Q: What does rev-vdW-DF2 with HSE06 band edges give for a nitrogen interstitial defect in cristobalite-like GeSe₂ (I4̄2d) (chemical potentials referenced to the elemental phases) (remark: a lower state may be missing; not checked against measurements)?
A: The formation energy with Fermi level in mid gap is 2.12 eV and the most stable charge with Fermi level in mid gap is 0.00 e.

Task: estimate the HSE06 ΔSCF on r²SCAN geometries result for a Ga atom (neighbours O at 1.86, 1.89, 1.98 and 2.07 Å; H at 1.65 Å; nearest metal Zn at 3.01 Å; 1.65 Å from the defect) at an O vacancy with one H 3.3 Å away (charge -1; as H on metal; the missing O was bonded to 2 Ga and 1 Zn; the metals nearest to the vacant site are In at 1.5 Å, Ga at 1.8 Å, Zn at 2.1 Å, In at 3.2 Å and Ga at 3.3 Å) in amorphous multicomponent oxide with In, Ga and Zn cations in a mole ratio of 1:2:1 (remark: not checked against measurements; a learned potential made the glass; metals trap two of the electrons, and in HSE06 such forms are almost never as stable as charge +1; without the cell's charged background, about 0.2 eV higher per unit of positive charge).
Answer: core-level Ga 2p binding-energy shift (relative to its element's mean in the defect-free film) -0.22 eV

Q: What does HISS give for a Si vacancy with added H near the interface of amorphous SiO2 on amorphous InGaZnO4 (1.8 Å into the amorphous SiO2 from interface 1) (remark: one site in one model; the passivant doesn't stay bonded at the defect; the defect moves or rebonds away from this site; includes a wider rearrangement of the stack; an unsure charge correction; the same calculation in HSE06 missed its lab check)?
A: The transition level above valence band of amorphous InGaZnO4 (-1/-3) is 2.58 eV.

Task: estimate the DFT-HSE06 result for a defect pair of a substitutional titanium impurity at the hafnium site and a substitutional fluorine impurity at the oxygen site in orthorhombic HfO₂ (Pca2₁) (charge +2, spin 1/2, on the O site with 3 Hf at a mean 2.10 Å, about C1 symmetry, nucleus: Hf with 7 O at 2.11 to 2.22 Å, 2.16 Å from the atom with the most spin) (remark: hardly checked against measurements for such a metal; the electron may be partly the host's own; the isotropic part lacks core polarization).
Answer: isotropic ¹⁷⁷Hf hyperfine coupling a -15.2 MHz and axial ¹⁷⁷Hf hyperfine coupling b (A∥ = a + 2b) -0.56 MHz

Task: estimate the HSE06 ΔSCF on r²SCAN geometries result for Na on Sn's site next to interstitial H in alpha-SnO (P4/nmm) (charge 0, atom: Na with 4 O at 2.23 to 2.44 Å and 1 H at 2.34 Å, part of the defect) (remark: such values missed their lab check, which had only other elements).
Answer: core-level Na 1s binding-energy shift (relative to Na on Sn's site at charge -1) 0.31 eV

Q: What does r²SCAN+rVV10 give for the etch step (*Ge)SiF3 + F(g) → *Ge• + SiF4(g) (F• breaking the last Si-Ge back bond, from the Si side) on Ge(111), with one H on each top Ge atom (1.25 nm² cell) (remark: not checked against measurements; its electronic state is in doubt)?
A: The reaction energy (from the separated reactants to the separated products) is -3.92 eV, the reaction energy (from the separated reactants to the adsorbed products, before desorption) is -4.12 eV and the desorption energy of the gaseous product is 0.20 eV.

Task: estimate the PBEsol ΔSCF on r²SCAN+rVV10 geometries result for a Si atom (bonded to 3 Cl and Si) of intact adsorbed Si2Cl6 on (100)-oriented Si₀.₅Ge₀.₅ with a bare surface (tilted dimers, p(2×2) superstructure) (θ = 0.82 nm⁻²) (remark: its lab check passed, but had no case like this; one random arrangement of the alloy; at best metastable, as a reacted form is lower).
Answer: core-level Si 2p3/2 binding energy (from the vacuum level of the adsorbate-free surface, calibrated to one measured line) 106.69 eV and core-level Si 2p3/2 binding-energy shift (relative to the substrate's own line) 2.39 eV

Q: What does a mean-field microkinetic model on RPBE//rev-vdW-DF2 (worse than guessing on published processes) give for thermal ALD of Ru on Ru(10-15) from Ru(dmbd)(CO)3, then O2, then H2 (doses: 10 Pa for 2 s then 100 Pa for 10 s then 100 Pa for 10 s, with 5 s purges, dmbd: 2,3-dimethylbutadiene) (remark: this model missed its lab check; every site acts as a step edge in the model; the precursor already loosens a ligand as it lands; the model has no sink for the precursor's carbon, so any that stays limits growth; self-limited growth)?
A: The net Ru growth per cycle (100 °C) is 26 atoms/nm² and the net Ru growth per cycle (200 °C) is 5.8 atoms/nm².

Q: What does ωB97X-D3(BJ) give for the gas-phase addition reaction of RuOF₄ with HI giving Ru(OH)F₄I (remark: spin-contaminated)?
A: The reaction entropy at 298 K and 1 bar is -111.5 J/(mol K) and the zero-point contribution to the reaction enthalpy is 11.5 kJ/mol.

Q: What does r²SCAN+rVV10 give for the reaction O-Hf(C5H5)(NMe2)2* + O → O-HfO(C5H5)(NMe2)* + NMe2 (ligand's substitution by a radical; following O-H* + HfCp(NMe2)3 → O-Hf(C5H5)(NMe2)2* + HNMe2; the grafted Hf is bonded to one O of the surface) on α-cristobalite SiO₂(101) with a single-silanol density of 4.9 nm⁻² (lateral cell size 1.63 nm²)?
A: The change in the cell's outward dipole (after the step, with any gaseous product gone, from the surface before the step) is 0.49 e Å.

Task: estimate the PBEsol on r²SCAN geometries result for solute Ga atoms in orthorhombic Mo₂C (Pbcn) (chemical potentials bounded by the elemental phases or spontaneous vacancy formation, competing compounds not considered) (remark: not checked against measurements).
Answer: equilibrium activation energy of diffusion as an interstitial, from its most stable site (Mo-rich) 4.07 eV and equilibrium activation energy of diffusion as an interstitial, from its most stable site (C-rich) 4.38 eV

Task: estimate the DFT-HSE06 result for Y on Ge's site in rutile GeO2 (P42/mnm) (charge 0, spin 1/2, about Cs symmetry, nucleus: Y with 8 O at 2.05 to 3.02 Å, part of the defect, 2.3 Å from the atom with the most spin).
Answer: net spin on the atom (in its Voronoi cell) -0.005 electrons, net s spin on the atom (in its PAW sphere) -0.001 electrons, net p spin on the atom (in its PAW sphere) -0.005 electrons and net d spin on the atom (in its PAW sphere) -0.006 electrons

Q: What does DFT-PBEsol give for La/P co-substituted Hf₀.₅Zr₀.₅O₂ (monoclinic, P21/c) with cation fractions of 3.12% and 3.12%, respectively (relaxed lattice parameters and positions (zero stress), one Hf₁₅Zr₁₅LaPO₆₄ SQS, no configurational averaging) (remark: not checked against measurements)?
A: The mean optical permittivity is 5.05.

Task: estimate the DFT-HSE06 result for a defect pair of substitutional platinum and substitutional bismuth in diamond cubic Si (total spin moment of 0 μB in the +1 charge state and 1 μB in the 0 charge state) (remark: the spin is unsure; the carrier changes its orbital on the way; from an extrapolated curve; such barriers missed their lab check, and real ones can be far lower).
Answer: classical capture barrier from the configuration-coordinate curves (electron capture at charge +1) 0.42 eV and classical capture barrier from the configuration-coordinate curves (hole capture at charge 0) 0.03 eV

Q: What does G0W0@ωB97X-D3(BJ)//ωB97X-D3(BJ) give for gaseous GeF4(SMe2) (name: (dimethyl sulfide)tetrafluorogermanium)?
A: The binding energy of occupied level 1 (counted from the highest, with levels of like energy grouped) is 10.9 eV, the binding energy of occupied level 2 (counted from the highest, with levels of like energy grouped) is 12.8 eV, the binding energy of occupied level 3 (counted from the highest, with levels of like energy grouped) is 14.2 eV, the binding energy of occupied level 4 (counted from the highest, with levels of like energy grouped) is 14.2 eV, the binding energy of occupied level 5 (counted from the highest, with levels of like energy grouped) is 14.8 eV and the binding energy of occupied level 6 (counted from the highest, with levels of like energy grouped) is 15.2 eV.

Task: estimate the rev-vdW-DF2 result for the band of the rock of CH3 bonded to N (the highest in wavenumber of 3 such; one mode per cell) at the reacting site after the step SiMe3(NMe2) → SiMe3* + NMe2* on Rh(111) with no preadsorbed species (A_cell = 1.0 nm²) (remark: such values missed their lab check in r2SCAN+rVV10; the product may have lower forms).
Answer: harmonic wavenumber 1162 cm-1

Task: estimate the binary-encounter-Bethe (BEB) theory on G0W0 levels//ωB97X-D3(BJ) result for gaseous As(iPr)Cl2 (name: dichloro(isopropyl)arsine) (remark: not checked against measurements).
Answer: total electron-impact ionization cross section at 70 eV 19.6 Å², total electron-impact ionization cross section at 100 eV 18.7 Å², total electron-impact ionization cross section at 200 eV 14.3 Å², total electron-impact ionization cross section at 500 eV 8.18 Å² and total electron-impact ionization cross section at 1000 eV 4.90 Å²

Task: estimate the DFT-HSE06 result for a defect pair of a substitutional vanadium impurity at the silicon site and a substitutional arsenic impurity at the silicon site in 4H-SiC (4H polytype, charge 0, spin 1, on the hexagonal site of Si and the quasi-cubic site of Si, about Cs symmetry, nucleus: Si with 4 C at 1.83 to 1.91 Å, 3.1 Å from the atom with the most spin, mean of 2 alike) (remark: the isotropic part lacks core polarization).
Answer: principal ²⁹Si hyperfine value (smallest in size) -12.7 MHz, principal ²⁹Si hyperfine value (middle in size) -12.8 MHz and principal ²⁹Si hyperfine value (largest in size) -15.5 MHz

Task: estimate the DFT-r2SCAN result for a defect pair of an oxygen self-interstitial and a substitutional yttrium impurity at the lanthanum site in A-La₂O₃ (charge +2, at a 4-fold site of O, C1 symmetry, local vibrational mode: the highest of 2) (remark: its lab check passed, but had no case like this; the structure may be metastable in r2SCAN).
Answer: harmonic wavenumber 919 cm-1 and harmonic wavenumber (¹⁸O in place of ¹⁶O at both of the defect's O) 893 cm-1

Q: What does LAK on r²SCAN geometries give for an O atom (bonded to 1 In and 3 Zn; 3.57 Å from the defect) at interstitial H (charge +1; as a hydroxyl; nearest metals In at 2.4 Å, In at 2.4 Å, Ga at 2.4 Å, Zn at 2.6 Å and Zn at 3.2 Å) in amorphous multicomponent oxide with In, Ga and Zn cations in a mole ratio of 3:1:2 (remark: such values missed their lab check; a learned potential made the glass)?
A: The quadrupole coupling C_Q of ¹⁷O is -2.63 MHz.

Q: What does DFT-HSE06 give for N on Si's site near the interface of SiO2 on the polar faces of 4H-SiC (0.6 Å into the 4H-SiC from interface 2, the C face, (000-1), of 4H-SiC against SiO2, at a site bonded to 4 C) (remark: one site in one model; its depth differs with its charge; this method missed its lab check)?
A: The isotropic N-14 hyperfine coupling of the atom with the most spin (charge state +2) is 32.9 MHz.

Task: estimate the r²SCAN ΔSCF on HSE06 geometries result for an O atom (bonded to 1 S at 1.54 Å, 1 Al at 1.87 Å and 1 In at 2.43 Å; bonded to the added S; at the interface) at an O vacancy with added S (charge +6; 0.9 Å into the amorphous InGaZnO4 from the interface) in a stack of amorphous Al2O3 on amorphous InGaZnO4 (remark: atoms' shifts narrowly missed their lab check; one small model of the interface; includes a wider rearrangement of the stack; an unsure alignment; atoms move off their sites).
Answer: core-level O 1s binding-energy shift (relative to the mean line inside the atom's own layer without the defect) 3.22 eV

Task: estimate the DFT-r2SCAN result for an O atom (neighbours Ga at 1.86 Å (which has 4 O), Ga at 1.90 Å (4 O), Ga at 1.94 Å (3 O); 2.88 Å from the defect) at an O vacancy with one H 2.2 Å away (charge -1; as H on metal; the missing O was bonded to 2 Ga and 1 Zn; the metals nearest to the vacant site are Ga at 1.6 Å, Ga at 1.7 Å, Zn at 2.4 Å, Ga at 3.0 Å and Ga at 3.1 Å) in amorphous Ga-Zn oxide (Ga:Zn = 5:1) (remark: such values missed their lab check; a learned potential made the glass; metals trap two of the electrons).
Answer: quadrupole coupling C_Q of ¹⁷O 5.52 MHz and field-gradient asymmetry η 0.44

Task: estimate the DD-PBE0 on HSE06 geometries result for a defect pair of a substitutional germanium impurity at the aluminum site and a substitutional germanium impurity at the aluminum site in alpha-Al₂O₃ (R3̄c) (charge -1, spin 1/2, about C1 symmetry, nucleus: Ge with 6 O at 1.90 to 2.14 Å, part of the defect and with the most spin) (remark: this charge is never the stable one; the isotropic part lacks core polarization).
Answer: isotropic ⁷³Ge hyperfine coupling a -1549 MHz and axial ⁷³Ge hyperfine coupling b (A∥ = a + 2b) -3.17 MHz